First-principles data

Formula, Space group, Case, Theory, Remark, ⁷³Ge isotropic HF parameter a [MHz], Anisotropic ⁷³Ge hyperfine coupling constant b (A∥ = a + 2b) [MHz]
alpha-quartz GeO2, "P3121, no. 152", "yttrium replacing germanium (Y_Ge), charge 0, spin 1/2, about C1 symmetry, nucleus: Ge with 4 O at 1.73 to 1.74 Å, 4.43 Å from the atom with the most spin", r²SCAN on HSE06 geometries, "a lower, rearranged state exists; the isotropic part lacks core polarization", 1.04, -0.02